DFT results

When an interstitial Ni atom (Niᵢ) in cubic InP (#216) (electrically neutral) is calculated with r²SCAN + T-matrix and Boltzmann transport (remark: this method missed its lab check), the critical defect density n_c for a 10% loss of lattice thermal conductivity (LTC) at room temperature is 9.6e+17 cm⁻³ and the critical defect density n_c for a 50% loss of lattice thermal conductivity (LTC) at room temperature is 2.2e+19 cm⁻³.
We ran r²SCAN+rVV10//rev-vdW-DF2 on Ni(111) with adsorbed Al(CH₃)₂ (remark: the same calculation in rev-vdW-DF2 missed its lab check; some starts fell apart, so it may be short-lived) and found that its formation energy, ΔE_form, using solid Al, CH₄ gas and H₂ gas as references is -0.11 eV.